First-principles data

Crystal, Space group, Case, Theory, Remark, Result
dicalcium plumbide, "Pnma, #62", "(100) facet, 14.7 Å film", DFT-r2SCAN, -, E_vac − E_VBM 2.76 eV
Cu2GeHgS2Te2, "Fmm2, #42", -, DFT-r2SCAN, -, density 6.177 g/cm³; mean nearest-neighbor separation 2.423 Å; a-axis lattice constant 8.294 Å; cell parameter along the b axis 8.337 Å; lattice parameter c 11.19 Å; mean separation ⟨d⟩ between sulfur and its 4 closest neighbors 2.416 Å
HfSiO4, I41/amd, "(110) surface, 7.0 Å film", PBE0@PBE, -, E_vac − E_VBM 9.51 eV
Cu4ScY5, "P4/mmm, #123", "(110) facet, 7.3 Å film", DFT-PBEsol, -, mean density of states in a window of roughly ±0.2 eV centred on EF 1.157 states/eV per atom
Fe4Pd4Ni5, -, "(100) film, about 9 Å thick (on the ordered crystal's own axes), with Co for the outermost Fe", DFT-PBEsol, -, work function φ 4.72 eV
Cr2PdTe6, P-31m, "sheet, 1 layer", MS-B86bl, -, magnetization M 0.57 μB per atom
Mn2Ni10AlGa3, Amm2, -, DFT-r2SCAN, doubtful: it includes the strain energy of another functional's geometry, enthalpy of formation -0.30 eV atom⁻¹
B2C2Sr, "I4/mcm, #140", "(101) facet, 8.9 Å film", PET-OMAD-S (machine-learned potential), -, E_surf 1.30 J/m²
BeCdSe2, "I-42d, #122", "(110) facet, 4.0 Å film", PET-OMat-S (machine-learned potential), -, E_surf 0.27 J/m²
As2IrSc6, "P-62m, #189", "(10-10) facet, 12.6 Å film", PET-MAD-S 1.6 (machine-learned potential), -, E_surf 1.00 J/m²
AsBaHMg, "P3m1, #156", -, DFT-HSE06, -, a-axis lattice constant 4.506 Å; lattice parameter c 5.086 Å; density 4.410 g/cm³; mean nearest-neighbor separation 2.283 Å; shortest interatomic distance 1.931 Å
Au2RhSc, "I4/mmm, #139", "(100) facet, 9.7 Å film", r²SCAN+SOC, doubtful: it includes the strain energy of another functional's geometry, E_surf 1.81 J/m²
InGaTe2, -, "Pb substituting for In in a sheet, 1 in 9", DFT-HSE06, doubtful, CBM depth below vacuum 4.17 eV
K2Se4TlV, "I-42m, #121", "(100) facet, 7.8 Å film", PET-MAD-S 1.6 (machine-learned potential), -, E_surf 0.23 J/m²
HS2Sb, "P-1, #2", "V_S[0] (next to 1 H), 32-atom cell, from the pure elements", DFT-r2SCAN, doubtful: it includes the strain energy of another functional's geometry, E_f 1.13 eV
AlB2-type scandium diboride, "P6/mmm, #191", "Ga_Sc, 5.56% Ga", DFT-r2SCAN, -, a-axis lattice constant 3.132 Å; lattice parameter c 3.528 Å; mean distance between the dopant and its 12 nearest neighbours 2.552 Å; volumetric strain based on volume per atom -0.612 %
S4TiZr, "P2/m, #10", "free-standing 2D crystal, 2 layers", r²SCAN+D3(BJ), -, calculated Eg^dir 0.724 eV
L12 Rh3V, -, "W_V, 1 in 8", r²SCAN+SOC, -, mean density of states in a window of roughly ±0.4 eV centred on EF 0.670 states/eV per atom
VCu2Ni, I-4m2, -, DFT-PBEsol, doubtful: it relaxed to a cell whose proportions differ from the given one's by over 8%, V/N 11.5 A^3/atom
Al3InMg2O8, "C2/m, #12", "V_Al[0] (6-fold site), 28-atom cell", MS0, -, total spin magnetic moment of the cell 3.001 μ_B; maximum site-projected spin moment 0.586 μ_B
CoGeMo, "Pnma, #62", "(001) facet, 3.5 Å film", DFT-PBEsol, -, work function φ 4.50 eV
ThSi2-type YSi2, I41/amd, "(110) surface, 13.8 Å film", DFT-r2SCAN, -, mean nearest-neighbor separation 2.573 Å; separation of the film's two opposite outermost atomic planes 12.78 Å; shortest interatomic distance 2.349 Å
NbNi2SeTe2, "P-1, #2", "Se_Nb[0], 36-atom cell", DFT-PBEsol, -, mean density of states in a window of roughly ±0.4 eV centred on EF 0.623 states/eV per atom
Br6MnTl2, "Fm-3m, #225", -, DFT-PBEsol, -, magnetization M 0.33 μB per atom
Mo7W, "P4/mmm, #123", "Mo_W[0], 32-atom cell, W-rich", rev-vdW-DF2, doubtful: it includes the strain energy of another functional's geometry, E_f 0.01 eV
GaRh3, "Pm-3m, #221", "(311) facet, 11.4 Å film", BEEF-vdW, -, mean density of states in a window of roughly ±0.2 eV centred on EF 1.274 states/eV per atom
NTiW, "I41md, #109", "(110) facet, 7.4 Å film", DFT-r2SCAN, -, mean density of states in a window of roughly ±0.2 eV centred on EF 0.704 states/eV per atom
Fe2LiN3Sr2, "C2/c, #15", "V_N[0] (3-fold site), 32-atom cell, from the pure elements", PET-OMat-S (machine-learned potential), -, E_f 2.30 eV
Mn2Cr3AlSe8, R-3m, "neutral Mn vacancy, 28-atom cell, from the pure elements", DFT-r2SCAN, -, E_f 2.74 eV
H6CdI2C2N2O2, "P-1, #2", "P_C, 1 in 4", DFT (LDA), -, total spin magnetic moment of the cell 1 μ_B; maximum site-projected spin moment 0.448 μ_B
Cr2CuTe4, "I41/amd, #141", "Fe_Cu, 1 in 4", DFT-PBEsol, -, maximum site-projected spin moment 2.964 μ_B
Ni6Cu3Sn2Sb, P-3m1, "Au substituting for Ni (next to 4 Cu, 1 Sb and 3 Sn), 1 in 24", DFT-r2SCAN, -, a-axis lattice constant 4.207 Å; lattice parameter c 10.30 Å; mean distance between the dopant and its 8 nearest neighbours 2.688 Å; volumetric strain based on volume per atom 1.511 %